Relaxed structures from a DFT study of these cases:
- triisobutylaluminium adsorbed on a full inhibitor layer of aniline (bound by aniline → C6H6N* + ½ H2; 5.4 per nm²) on bare Cu(111)
- the reaction Al(iBu)3 → C12H26Al* + H* (by C-H scission; Al(iBu)3 = triisobutylaluminium) at a full inhibitor layer of aniline (bound by aniline → C6H6N* + ½ H2; 5.4 per nm²) on bare Cu(111)
- the reaction [C6H5N]H* + Al(iBu)3 → [C6H5N]Al(iBu)2* + isobutane (Al(iBu)3 = triisobutylaluminium) at a full inhibitor layer of aniline (bound by aniline → C6H6N* + ½ H2; 5.4 per nm²) on bare Cu(111)
- triisobutylaluminium adsorbed on a full inhibitor layer of aniline (bound by aniline → C6H6N* + ½ H2; 5.4 per nm²), less one molecule per cell, on bare Cu(111)
- the reaction Al(iBu)3 → C12H26Al* + H* (by C-H scission; Al(iBu)3 = triisobutylaluminium) at a full inhibitor layer of aniline (bound by aniline → C6H6N* + ½ H2; 5.4 per nm²), less one molecule per cell, on bare Cu(111)
- the reaction Al(iBu)3 → Al(iBu)2* + iBu* (Al(iBu)3 = triisobutylaluminium) at a full inhibitor layer of aniline (bound by aniline → C6H6N* + ½ H2; 5.4 per nm²), less one molecule per cell, on bare Cu(111)
- the reaction [C6H5N]H* + Al(iBu)3 → [C6H5N]Al(iBu)2* + isobutane (Al(iBu)3 = triisobutylaluminium) at a full inhibitor layer of aniline (bound by aniline → C6H6N* + ½ H2; 5.4 per nm²), less one molecule per cell, on bare Cu(111)

They can include metastable forms and reference structures, such as a clean host or a free molecule. Learned potentials proposed many of the starting structures, and made any amorphous part.

A slab (AlC60Cu108H75N8), relaxed in r2SCAN+rVV10 with the first 54 atoms held:
252
Lattice="13.0813 0 0 -6.5407 11.3288 0 0 0 30" pbc="T T F"
Cu 2.907 0 6
Cu 7.267 0 6
Cu 11.628 0 6
Cu 0.727 1.259 6
Cu 5.087 1.259 6
Cu 9.448 1.259 6
Cu -1.454 2.518 6
Cu 2.907 2.518 6
Cu 7.267 2.518 6
Cu 0.727 3.776 6
Cu 5.087 3.776 6
Cu 9.448 3.776 6
Cu -1.454 5.035 6
Cu 2.907 5.035 6
Cu 7.267 5.035 6
Cu -3.634 6.294 6
Cu 0.727 6.294 6
Cu 5.087 6.294 6
Cu -1.454 7.553 6
Cu 2.907 7.553 6
Cu 7.267 7.553 6
Cu -3.634 8.811 6
Cu 0.727 8.811 6
Cu 5.087 8.811 6
Cu -5.814 10.07 6
Cu -1.453 10.07 6
Cu 2.907 10.07 6
Cu 1.454 0 8.056
Cu 5.814 0 8.056
Cu 10.174 0 8.056
Cu -0.727 1.259 8.056
Cu 3.634 1.259 8.056
Cu 7.994 1.259 8.056
Cu 1.454 2.518 8.056
Cu 5.814 2.518 8.056
Cu 10.174 2.518 8.056
Cu -0.727 3.776 8.056
Cu 3.634 3.776 8.056
Cu 7.994 3.776 8.056
Cu -2.907 5.035 8.056
Cu 1.454 5.035 8.056
Cu 5.814 5.035 8.056
Cu -0.727 6.294 8.056
Cu 3.634 6.294 8.056
Cu 7.994 6.294 8.056
Cu -2.907 7.553 8.056
Cu 1.454 7.553 8.056
Cu 5.814 7.553 8.056
Cu -5.087 8.811 8.056
Cu -0.727 8.811 8.056
Cu 3.634 8.811 8.056
Cu -2.907 10.07 8.056
Cu 1.454 10.07 8.056
Cu 5.814 10.07 8.056
Cu 8.683 0.004 10.065
Cu 6.53 1.212 10.09
Cu 2.173 1.283 10.138
Cu 10.899 1.257 10.099
Cu 4.347 2.502 10.086
Cu 8.716 2.523 10.087
Cu 10.894 3.747 10.09
Cu 2.182 3.781 10.11
Cu 6.49 3.751 10.095
Cu 0.016 5.047 10.078
Cu 4.326 5.008 10.135
Cu 8.745 4.997 10.133
Cu -2.226 6.278 10.096
Cu 2.192 6.32 10.124
Cu 6.56 6.274 10.09
Cu 0.025 7.548 10.135
Cu 4.368 7.541 10.08
Cu -2.193 8.791 10.07
Cu 2.172 8.801 10.081
Cu -0.038 10.046 10.131
Cu 4.387 10.04 10.066
Cu -4.352 10.054 10.114
Cu -6.518 11.32 10.097
Cu -2.228 11.306 10.124
Cu -0.022 2.476 10.158
Cu 8.719 7.543 10.156
Cu 6.539 8.745 10.168
Cu -1.432 5.038 12.025
Cu -1.443 7.5 12.043
Cu 2.919 10.16 11.979
Cu 11.632 0.007 12.064
Cu 5.086 1.215 12.062
Cu 9.418 1.227 12.084
Cu 7.255 2.449 12.067
Cu 0.716 3.762 12.072
Cu 7.255 4.927 12.057
Cu 5.122 6.251 12.056
Cu 3.027 7.665 12.135
Cu -1.553 10.027 12.147
Cu 7.262 10.012 12.077
Cu 2.826 0.074 12.196
Cu -1.452 2.535 12.238
Cu 2.956 2.609 12.167
Cu 5.112 3.742 12.244
Cu 9.43 3.664 12.24
Cu 2.846 5.165 12.182
Cu 9.436 6.211 12.248
Cu 0.704 6.302 12.243
Cu -3.616 8.785 12.174
Cu 0.79 8.804 12.186
Cu 5.153 8.819 12.237
Cu 0.682 11.313 12.233
Cu 0.691 1.24 12.277
Cu 7.278 7.432 12.303
N 3.939 3.326 13.822
N 1.89 5.992 13.826
N 3.895 8.603 13.779
N -2.617 9.363 13.832
N 0.554 10.072 13.764
N 1.824 0.746 13.873
N 10.771 3.323 13.856
N 8.378 6.746 13.9
H 7.292 4.232 13.954
H -1.51 6.862 13.997
H 2.33 6.884 14.049
H 3.408 9.48 13.977
H -0.361 9.663 13.963
H 3.486 4.201 14.085
H -2.336 4.326 14.051
H 7.15 9.646 14.101
H 5.114 0.892 14.197
H 2.276 1.61 14.167
H -3.055 10.221 14.163
H 11.623 0.802 14.348
H 0.727 3.584 14.277
H -4.296 7.608 14.256
H 5.132 6.253 14.35
H 8.358 0.981 14.549
C 7.607 4.636 14.923
C 1.525 0.041 15.047
C 4.316 2.725 15.032
C 8.154 5.92 15.015
C -1.678 7.368 14.954
C 4.298 8.128 15.037
C -2.246 8.647 14.987
C -5.618 10.108 15.044
C 1.087 10.348 15.043
C 4.912 1.462 15.108
C 10.912 2.696 15.103
C 1.561 5.42 15.061
C 11.391 1.387 15.239
C 0.979 4.156 15.175
C 4.908 6.884 15.215
C 8.222 0.245 15.341
H 7.011 2.841 15.915
H 0.419 8.479 15.858
C 7.429 3.832 16.037
H 3.6 9.89 16.046
H -0.905 5.707 16.055
C -1.337 6.697 16.119
C 0.868 9.437 16.085
C 4.074 3.407 16.233
H 3.603 4.38 16.201
H 10.262 4.429 16.188
C 1.85 6.122 16.243
H 2.297 7.106 16.181
H 6.794 8.427 16.172
C 4.05 8.913 16.172
C -2.459 9.219 16.249
C 7.245 9.408 16.219
C 1.873 0.584 16.295
C 5.266 0.92 16.334
H 2.349 1.556 16.335
C 10.647 3.421 16.275
C 8.498 6.369 16.301
H -2.911 10.199 16.31
C 0.71 3.614 16.421
H -4.156 7.356 16.417
H -0.812 11.275 16.375
C 11.626 0.847 16.493
H 0.264 2.633 16.482
C 5.224 6.437 16.489
H 5.694 5.472 16.606
H 5.478 11.172 16.571
C 8.52 0.575 16.655
H 8.924 1.553 16.869
C 7.771 4.297 17.303
C 8.301 5.576 17.422
C -1.54 7.287 17.361
C 4.36 8.457 17.441
C -2.103 8.555 17.413
C 1.178 9.768 17.393
C -5.49 9.96 17.449
C 5.053 1.622 17.515
C 4.451 2.874 17.454
C 10.885 2.878 17.527
C 1.576 5.576 17.486
C -4.916 11.225 17.471
C 11.386 1.586 17.647
C 1.004 4.314 17.586
C 4.945 7.207 17.612
C 1.726 11.012 17.69
H 7.629 3.662 18.171
H 0.98 9.047 18.18
H -1.264 6.758 18.266
H 4.148 9.092 18.295
H 1.902 0.358 18.412
H 4.288 3.466 18.351
H 10.68 3.476 18.409
H 8.583 5.967 18.394
H 1.817 6.148 18.376
H -2.272 9.043 18.367
H 7.409 9.409 18.365
H 5.388 1.193 18.451
H 11.587 1.152 18.619
H 0.779 3.878 18.552
H 5.199 6.838 18.599
H 1.953 11.289 18.714
H 0.67 1.868 19.46
H -3.05 10.7 19.671
H 6.618 5.142 19.862
H 5.909 2.789 20.013
H -1.387 10.96 20.136
H 4.247 4.743 20.412
C -2.423 11.088 20.484
C 0.653 1.837 20.557
H -5.251 11.08 20.598
H 6.078 11.297 20.6
Al 3.759 1.684 20.746
H 11.591 2.26 20.65
H -0.465 3.701 20.692
H -3.052 8.381 20.654
H 2.016 3.496 20.809
C 5.291 2.918 20.912
C 6.262 5.259 20.887
C 0.479 0.38 20.973
C -0.545 2.663 21.025
C 1.966 2.432 21.083
C 5.013 4.413 21.131
H 6.073 6.323 21.063
H -1.346 8.592 21.063
C -2.368 8.738 21.428
H 7.066 4.946 21.559
H 5.937 2.558 21.729
C -2.614 10.215 21.735
H 0.469 0.293 22.065
H -0.593 2.669 22.118
H -3.652 10.312 22.08
H 1.901 2.454 22.187
H -2.504 8.111 22.314
C 4.469 4.666 22.533
H -0.656 10.653 22.554
H 3.557 4.097 22.722
H 4.242 5.723 22.692
C -1.704 10.686 22.867
H 4.618 0.39 23.162
H 5.21 4.368 23.281
H -1.81 10.063 23.758

A slab (AlC60Cu108H75N8), relaxed in r2SCAN+rVV10 with the first 54 atoms held:
252
Lattice="13.0813 0 0 -6.5407 11.3288 0 0 0 30" pbc="T T F"
Cu 2.907 0 6
Cu 7.267 0 6
Cu 11.628 0 6
Cu 0.727 1.259 6
Cu 5.087 1.259 6
Cu 9.448 1.259 6
Cu -1.454 2.518 6
Cu 2.907 2.518 6
Cu 7.267 2.518 6
Cu 0.727 3.776 6
Cu 5.087 3.776 6
Cu 9.448 3.776 6
Cu -1.454 5.035 6
Cu 2.907 5.035 6
Cu 7.267 5.035 6
Cu -3.634 6.294 6
Cu 0.727 6.294 6
Cu 5.087 6.294 6
Cu -1.454 7.553 6
Cu 2.907 7.553 6
Cu 7.267 7.553 6
Cu -3.634 8.811 6
Cu 0.727 8.811 6
Cu 5.087 8.811 6
Cu -5.814 10.07 6
Cu -1.453 10.07 6
Cu 2.907 10.07 6
Cu 1.454 0 8.056
Cu 5.814 0 8.056
Cu 10.174 0 8.056
Cu -0.727 1.259 8.056
Cu 3.634 1.259 8.056
Cu 7.994 1.259 8.056
Cu 1.454 2.518 8.056
Cu 5.814 2.518 8.056
Cu 10.174 2.518 8.056
Cu -0.727 3.776 8.056
Cu 3.634 3.776 8.056
Cu 7.994 3.776 8.056
Cu -2.907 5.035 8.056
Cu 1.454 5.035 8.056
Cu 5.814 5.035 8.056
Cu -0.727 6.294 8.056
Cu 3.634 6.294 8.056
Cu 7.994 6.294 8.056
Cu -2.907 7.553 8.056
Cu 1.454 7.553 8.056
Cu 5.814 7.553 8.056
Cu -5.087 8.811 8.056
Cu -0.727 8.811 8.056
Cu 3.634 8.811 8.056
Cu -2.907 10.07 8.056
Cu 1.454 10.07 8.056
Cu 5.814 10.07 8.056
Cu 8.681 0.001 10.058
Cu 6.528 1.21 10.083
Cu 2.171 1.281 10.135
Cu 10.897 1.254 10.094
Cu -0.024 2.472 10.149
Cu 4.346 2.501 10.08
Cu 8.715 2.522 10.083
Cu 6.488 3.749 10.09
Cu 10.892 3.746 10.085
Cu 2.182 3.778 10.104
Cu 0.014 5.043 10.072
Cu 4.325 5.005 10.129
Cu 8.743 4.994 10.128
Cu -2.228 6.275 10.091
Cu 2.191 6.317 10.117
Cu 6.561 6.271 10.085
Cu 0.023 7.544 10.127
Cu 4.367 7.54 10.074
Cu -2.195 8.789 10.066
Cu 2.17 8.799 10.077
Cu -0.041 10.042 10.124
Cu 4.386 10.038 10.061
Cu -4.353 10.053 10.11
Cu -6.52 11.318 10.092
Cu -2.231 11.304 10.118
Cu 8.719 7.541 10.151
Cu 6.538 8.742 10.161
Cu 5.082 1.217 12.049
Cu -1.432 5.041 12.018
Cu 5.121 6.25 12.043
Cu -1.445 7.499 12.033
Cu 2.917 10.159 11.973
Cu 11.63 0.009 12.058
Cu 9.413 1.223 12.074
Cu 7.252 2.447 12.059
Cu 0.714 3.761 12.057
Cu 7.253 4.924 12.051
Cu 3.026 7.665 12.125
Cu -1.56 10.031 12.141
Cu 7.26 10.012 12.065
Cu 2.82 0.077 12.193
Cu -1.454 2.536 12.224
Cu 2.957 2.61 12.163
Cu 5.11 3.742 12.237
Cu 9.429 3.663 12.238
Cu 2.844 5.165 12.176
Cu 9.432 6.212 12.241
Cu 0.702 6.303 12.233
Cu -3.618 8.786 12.169
Cu 0.785 8.801 12.176
Cu 5.152 8.82 12.228
Cu 0.672 11.308 12.219
Cu 0.689 1.242 12.27
Cu 7.277 7.433 12.295
N 3.948 3.326 13.822
N 10.766 3.347 13.837
N 1.886 5.997 13.817
N 3.892 8.609 13.768
N -2.627 9.371 13.833
N 0.532 10.066 13.751
N 1.818 0.754 13.873
N 8.375 6.747 13.896
H 7.284 4.235 13.954
H -2.318 4.35 14.034
H -1.505 6.88 14.01
H 2.331 6.887 14.038
H 3.403 9.484 13.966
H -0.376 9.648 13.957
H 3.493 4.2 14.081
H 7.15 9.653 14.106
H 5.149 0.902 14.218
H 2.272 1.618 14.164
H -3.066 10.231 14.158
H 11.622 0.827 14.336
H 0.708 3.598 14.276
H 5.121 6.256 14.348
H -4.294 7.607 14.25
H 8.318 0.99 14.511
C 7.593 4.642 14.923
C 1.513 0.056 15.05
C 4.316 2.727 15.036
C 8.143 5.926 15.012
C -1.683 7.385 14.965
C 4.294 8.136 15.028
C -2.258 8.662 14.992
C -5.628 10.121 15.049
C 1.072 10.353 15.023
C 4.921 1.469 15.125
C 10.899 2.718 15.086
C 1.552 5.432 15.055
C 11.38 1.41 15.225
C 0.961 4.172 15.172
C 4.899 6.891 15.209
C 8.201 0.257 15.307
H 6.988 2.854 15.921
H 0.426 8.484 15.856
C 7.409 3.843 16.04
H 3.601 9.905 16.027
H -0.907 5.732 16.075
C -1.344 6.719 16.133
C 0.873 9.445 16.071
C 4.052 3.411 16.233
H 3.581 4.383 16.191
H 10.242 4.452 16.165
C 1.844 6.138 16.234
H 2.298 7.117 16.168
H 6.784 8.444 16.183
C 4.046 8.927 16.159
C 7.231 9.427 16.227
C 1.854 0.605 16.297
H 2.327 1.578 16.333
C 10.626 3.443 16.254
C 8.482 6.379 16.298
C -2.481 9.235 16.253
H -2.939 10.213 16.307
C 5.252 0.929 16.359
C 0.687 3.637 16.42
H -4.172 7.366 16.411
H -0.817 11.288 16.409
C 11.603 0.869 16.481
H 0.236 2.659 16.486
C 5.207 6.445 16.486
C 8.516 0.594 16.615
H 5.67 5.478 16.607
H 5.455 11.195 16.562
H 8.914 1.577 16.818
C 7.748 4.312 17.306
C 8.281 5.59 17.422
C -1.559 7.31 17.374
C 4.349 8.472 17.431
C -2.131 8.575 17.42
C 1.206 9.783 17.372
C 5.002 1.626 17.537
C 4.399 2.876 17.462
C 10.853 2.9 17.509
C 1.566 5.598 17.479
C -5.51 9.985 17.456
C -4.938 11.251 17.476
C 11.35 1.608 17.632
C 0.985 4.341 17.582
C 4.926 7.22 17.606
C 1.75 11.032 17.655
H 7.602 3.68 18.175
H 1.032 9.062 18.164
H -1.286 6.783 18.28
H 4.136 9.11 18.282
H 1.873 0.388 18.418
H 4.205 3.461 18.356
H 10.64 3.499 18.388
H 8.558 5.986 18.393
H 1.81 6.171 18.367
H -2.322 9.059 18.373
H 7.386 9.437 18.373
H 5.301 1.195 18.485
H 0.756 3.91 18.549
H 11.536 1.17 18.605
H 5.172 6.851 18.594
H 1.991 11.314 18.674
H 0.497 1.963 19.439
H -0.438 10.568 19.551
H 6.477 5.093 19.838
H -2.967 10.784 19.875
H 5.702 2.775 20.127
H 4.073 4.762 20.316
C 0.441 1.978 20.535
H 11.392 2.47 20.536
H -0.622 3.881 20.566
C -0.287 10.817 20.604
H -5.578 11.19 20.62
H 12.31 0.177 20.662
H 6.463 0.561 20.667
H 1.848 3.604 20.737
C 6.073 5.303 20.832
Al 3.54 1.743 20.939
C -0.746 2.858 20.93
H 5.887 6.379 20.902
H 0.606 10.287 20.948
C -2.789 11.105 20.914
C 0.202 0.545 21
C 5.081 2.981 21.011
C 1.752 2.564 21.079
C 4.804 4.491 21.092
H -1.624 9.355 21.372
C -1.506 10.446 21.44
H -3.644 10.7 21.472
H 6.842 5.048 21.567
H 5.729 2.701 21.856
H -0.834 2.903 22.02
H 0.215 0.487 22.093
H 1.634 2.664 22.175
C 4.209 4.87 22.445
H 3.988 5.938 22.498
H 3.283 4.328 22.648
C -1.284 10.787 22.911
H 5.418 0.535 23.037
H 4.917 4.636 23.246
H -0.407 10.276 23.315
H -2.148 10.505 23.516

A slab (AlC60Cu108H75N8), relaxed in r2SCAN+rVV10 with the first 54 atoms held:
252
Lattice="13.0813 0 0 -6.5407 11.3288 0 0 0 30" pbc="T T F"
Cu 2.907 0 6
Cu 7.267 0 6
Cu 11.628 0 6
Cu 0.727 1.259 6
Cu 5.087 1.259 6
Cu 9.448 1.259 6
Cu -1.454 2.518 6
Cu 2.907 2.518 6
Cu 7.267 2.518 6
Cu 0.727 3.776 6
Cu 5.087 3.776 6
Cu 9.448 3.776 6
Cu -1.454 5.035 6
Cu 2.907 5.035 6
Cu 7.267 5.035 6
Cu -3.634 6.294 6
Cu 0.727 6.294 6
Cu 5.087 6.294 6
Cu -1.454 7.553 6
Cu 2.907 7.553 6
Cu 7.267 7.553 6
Cu -3.634 8.811 6
Cu 0.727 8.811 6
Cu 5.087 8.811 6
Cu -5.814 10.07 6
Cu -1.453 10.07 6
Cu 2.907 10.07 6
Cu 1.454 0 8.056
Cu 5.814 0 8.056
Cu 10.174 0 8.056
Cu -0.727 1.259 8.056
Cu 3.634 1.259 8.056
Cu 7.994 1.259 8.056
Cu 1.454 2.518 8.056
Cu 5.814 2.518 8.056
Cu 10.174 2.518 8.056
Cu -0.727 3.776 8.056
Cu 3.634 3.776 8.056
Cu 7.994 3.776 8.056
Cu -2.907 5.035 8.056
Cu 1.454 5.035 8.056
Cu 5.814 5.035 8.056
Cu -0.727 6.294 8.056
Cu 3.634 6.294 8.056
Cu 7.994 6.294 8.056
Cu -2.907 7.553 8.056
Cu 1.454 7.553 8.056
Cu 5.814 7.553 8.056
Cu -5.087 8.811 8.056
Cu -0.727 8.811 8.056
Cu 3.634 8.811 8.056
Cu -2.907 10.07 8.056
Cu 1.454 10.07 8.056
Cu 5.814 10.07 8.056
Cu 8.673 0.032 10.096
Cu 10.861 1.239 10.089
Cu 2.179 1.28 10.146
Cu 0.007 2.47 10.103
Cu 4.36 2.499 10.08
Cu 8.684 2.518 10.113
Cu 6.509 3.722 10.115
Cu 10.906 3.748 10.055
Cu 2.189 3.782 10.111
Cu 4.334 4.998 10.131
Cu 8.736 5.003 10.104
Cu 0.015 5.052 10.083
Cu -2.228 6.273 10.097
Cu 2.189 6.317 10.121
Cu 6.553 6.27 10.078
Cu 0.02 7.545 10.129
Cu 4.363 7.536 10.081
Cu -2.195 8.789 10.072
Cu 2.165 8.802 10.075
Cu 4.381 10.033 10.064
Cu -4.354 10.058 10.114
Cu -0.042 10.057 10.126
Cu -6.523 11.319 10.095
Cu -2.223 11.307 10.117
Cu 6.555 1.249 10.158
Cu 8.718 7.542 10.156
Cu 6.533 8.741 10.167
Cu 5.06 1.201 12.047
Cu 7.262 4.932 12.015
Cu -1.459 7.483 12.035
Cu 2.906 10.159 11.968
Cu -1.407 2.49 12.077
Cu 0.702 3.742 12.056
Cu 9.546 3.756 12.098
Cu -1.435 5.008 12.065
Cu 5.116 6.235 12.05
Cu 3.017 7.663 12.128
Cu -1.592 10.028 12.145
Cu 7.249 10.003 12.072
Cu 5.094 11.314 12.057
Cu 2.801 0.064 12.207
Cu 9.411 1.236 12.168
Cu 2.962 2.608 12.166
Cu 5.134 3.721 12.199
Cu 2.834 5.165 12.178
Cu 0.693 6.289 12.24
Cu -3.638 8.769 12.178
Cu 0.771 8.782 12.169
Cu 5.136 8.805 12.243
Cu 0.653 11.269 12.217
Cu 0.681 1.229 12.299
Cu 9.421 6.214 12.261
Cu 7.262 7.428 12.29
N 9.464 2.453 13.694
N 4.011 3.288 13.817
N 1.893 6.03 13.835
N 3.877 8.601 13.807
N 0.468 10.024 13.766
N 1.8 0.741 13.918
H 8.629 2.994 13.929
N -2.699 9.343 13.868
H -0.449 9.597 13.915
H 7.042 4.295 13.968
N 8.276 6.716 13.977
H -1.6 6.848 14.002
H 3.38 9.476 13.98
H 0.753 3.617 14.149
H 3.594 4.186 14.064
H 2.323 6.922 14.074
H 7.042 9.688 14.13
H 5.123 0.83 14.22
H 2.273 1.593 14.208
H -3.131 10.207 14.191
H 8.698 7.573 14.33
H 5.074 6.253 14.401
H 10.91 0.387 14.626
H 8.164 0.883 14.719
C 10.265 2.439 14.827
C 7.427 4.627 14.942
C 4.319 2.67 15.033
C 1.566 5.414 15.038
C -1.774 7.341 14.964
C -2.352 8.616 15.012
C 1.463 0.052 15.086
C 4.886 1.394 15.127
C 0.997 4.14 15.077
C 8.034 5.902 15.052
C 4.245 8.13 15.071
C -5.728 10.14 15.078
C 0.961 10.214 15.069
H 10.096 4.547 15.205
C 10.898 1.255 15.281
C 4.841 6.88 15.264
C 8.043 0.106 15.462
C 10.409 3.593 15.607
H 0.381 8.264 15.739
H 6.736 2.859 15.913
C 7.22 3.819 16.038
H -0.915 5.708 16.02
C 0.774 9.223 16.042
C -1.4 6.669 16.116
H 3.527 9.888 16.079
C 4.042 3.346 16.233
H 3.591 4.328 16.188
H 6.646 8.47 16.198
C 3.976 8.911 16.208
C 1.822 0.574 16.343
H 0.343 2.513 16.254
C 0.751 3.51 16.279
C 1.832 6.048 16.265
H 2.268 7.037 16.268
C -2.589 9.157 16.288
C 7.109 9.445 16.251
C 5.164 0.831 16.366
H 2.354 1.513 16.387
C 8.399 6.312 16.36
H -3.065 10.124 16.364
H -0.949 11.17 16.415
C 5.12 6.428 16.545
H 8.847 7.289 16.488
C 11.4 1.164 16.558
H 5.56 5.452 16.668
C 8.308 0.342 16.8
H 11.846 0.233 16.891
C 10.921 3.526 16.9
H 8.686 1.326 17.082
C 7.583 4.241 17.336
C 11.343 2.274 17.437
H -1.934 4.448 17.427
C -1.608 7.236 17.369
C -2.219 8.484 17.441
C 1.041 9.473 17.375
C 4.9 1.519 17.546
C 4.333 2.787 17.466
C 1.036 4.133 17.491
C 1.568 5.416 17.47
C 8.145 5.533 17.465
C 4.25 8.447 17.483
C -5.626 9.984 17.486
C -5.006 11.228 17.52
C 4.825 7.196 17.665
C 1.525 10.716 17.774
Cu 9.271 3.047 18.004
H 0.871 8.687 18.104
H 7.069 3.777 18.173
H -1.05 2.287 18.282
H -1.287 6.718 18.266
H 4.013 9.074 18.335
H 4.103 3.352 18.364
H 0.865 3.617 18.43
H 1.804 5.932 18.396
H 8.369 5.934 18.449
H -2.409 8.95 18.403
H 7.262 9.426 18.395
H 1.838 0.341 18.465
H 5.119 1.06 18.503
H 5.043 6.821 18.659
H 1.719 10.925 18.818
H 4.842 11.041 19.071
H 7.732 1.843 19.191
H -1.117 4.708 19.271
Al 10.447 1.922 19.892
C 8.397 2.352 19.9
C 10.899 0.003 20.014
H 8.022 3.374 20.013
H 6.042 9.157 20.132
H 3.451 10.715 20.058
H 9.682 4.965 20.243
C -1.249 4.643 20.358
H -2.462 6.45 20.425
H 6.499 0.437 20.587
H -0.359 2.688 20.566
C -1.339 3.159 20.746
H 0.891 4.808 20.711
C -2.521 5.401 20.724
H 0.051 6.364 20.678
C -0.033 5.319 20.989
H 12.761 0.137 21.09
C 5.603 9.418 21.097
H 6.007 2.02 21.203
H 4.687 8.828 21.209
C 5.277 10.909 21.174
C 8.142 1.676 21.293
H 8.78 0.794 21.424
C 6.696 1.185 21.358
H -1.458 3.098 21.838
H -2.687 5.37 21.805
H 6.298 9.113 21.885
H -0.111 5.297 22.081
H 6.478 0.739 22.332
C 8.426 2.643 22.438
H 9.447 3.028 22.416
H 7.751 3.502 22.381
C 4.665 11.228 22.536
H 10.997 0.965 22.654
H 3.722 10.686 22.663
H 8.272 2.154 23.402
H 5.328 10.929 23.351
